{"compound": "Hg1 K1 Sb1 Sr1", "space_group": "F4̄3m, No. 216", "method": "r²SCAN+rVV10", "magnetization M [μB/atom]": 0.00}
{"compound": "F6 Gd1 Y1", "space_group": "Pmc2₁, No. 26", "method": "DFT (r2SCAN)", "cell volume per atom [A^3/atom]": 12.3}
{"compound": "C2 Fe1 N2 Pd1", "space_group": "R3̄m, No. 166", "method": "DFT (r2SCAN)", "max. atomic moment [Bohr magnetons]": 3.23, "saturation magnetic polarisation J_s [T]": 0.00, "magnitude of the spin polarization at the Fermi level [%]": 0.0, "FM stabilisation energy against the most favourable competing order [meV per magnetic atom]": -11.9}
{"compound": "Li1 S2 Sc1", "space_group": "R3̄m, No. 166", "method": "DFT (PBE)", "crystal density [g/cm³]": 2.68, "E_hull (compound itself excluded from the hull) [meV/atom]": -71, "cohesive energy (E_coh) [eV per atom]": 4.75}
{"compound": "Br1 Eu1 F4 Y1", "space_group": "P4/nmm, No. 129", "method": "DFT (r2SCAN)", "remark": "the magnetic order is undecided", "magnetization M [μB/atom]": 1.00}
{"compound": "Ge1 Mg1 Rh1", "space_group": "P4/nmm, No. 129", "method": "DFT (r2SCAN)", "formation enthalpy [eV per atom]": -0.57}
{"compound": "ReRuAl2", "space_group": "P4/nmm", "method": "DFT (r2SCAN)", "crystal density [g/cm³]": 10.26, "E_hull (compound itself excluded from the hull) [meV/atom]": 6, "cohesive energy (E_coh) [eV per atom]": 5.84, "DOS at the Fermi level [per eV per atom]": 0.31}
{"compound": "Al1 Ge3 La1 Ru4", "space_group": "I4mm, No. 107", "method": "DFT (r2SCAN)", "B_0 [GPa]": 158}
{"compound": "Cd1 Mn1 Se2", "space_group": "I4̄2d, No. 122", "method": "r²SCAN+rVV10", "magnetization M [μB/atom]": 0.00}
{"compound": "Cl3 Cs1 Cu1", "space_group": "Pbcn, No. 60", "method": "DFT (PBE)", "formation enthalpy [eV per atom]": -1.17}
{"compound": "Ca5 N6 Si2", "space_group": "Cm, No. 8", "method": "hybrid DFT (HSE06)", "calculated band-gap energy [eV]": 3.75}
{"compound": "Cd1 Cl4 Na2", "space_group": "Pbam, No. 55", "method": "TASK", "calculated min. direct gap minus E_g (TASK mGGA) [eV]": 0.02}
{"compound": "As2 Ba2 Cd1", "space_group": "I4/mmm, No. 139", "method": "DFT (r2SCAN)", "magnetization M [μB/atom]": 0.00}
{"compound": "Al2 Ge2 La1", "space_group": "P3̄m1, No. 164", "method": "DFT (PBEsol)", "crystal density [g/cm³]": 5.11, "DOS at the Fermi level [per eV per atom]": 0.37}
{"compound": "Cr1 O3 Ti1", "space_group": "R3c, No. 161", "method": "r²SCAN+rVV10", "FM stabilisation energy against the most favourable competing order [meV per magnetic atom]": 68.7}
{"compound": "Co1 Dy2 O6 Tc1", "space_group": "P2₁/c, No. 14", "method": "DFT (r2SCAN)", "formation enthalpy [eV per atom]": -2.69}